At the HSEsol level, tetragonal plutonium oxybromide (PuOBr) in P4/nmm, #129 (remark: doubtful) shows a calculated electronic band gap of 1.51 eV.
According to HSE12s, triclinic Al$_{3}$Ga$_{2}$InSb$_{4}$P$_{2}$ in P1, #1 has a calculated electronic band gap of 1.25 eV.